First-principles data

## BiLaO6Ra2 in R-3
PET-MAD-S 1.6 (machine-learned potential) results
remark: without LO-TO splitting
highest Γ-point phonon frequency: 592 cm⁻¹

## AsPdS4V2 in P-3m1
r2SCAN+SOC results
computed band gap: 0.00 eV

## AlAsGa2Sb2 in I-4m2, -1% uniaxial strain along [110]
HSE06 results
computed band gap: 0.00 eV

## AuBe2 in Fd-3m, on the lattice of Be2Cu
N12 results
density of states within about 0.2 eV of the Fermi energy: 0.105 states/eV per atom
free-carrier plasma energy averaged over all directions: 5.890 eV
bulk resistivity × MFP, directional mean: 15.69 10⁻¹⁶ Ω m²